Simulation summary

rhombohedral bismuth triselenide (R-3m), molybdenum on the bismuth site (Mo_{Bi}) / DD-RSH-CAM / distance from the Mo atom to its nearest neighbour, Se (charge 0) 2.64 Å / displacement of the Mo atom from the lattice site (charge 0) 0.28 Å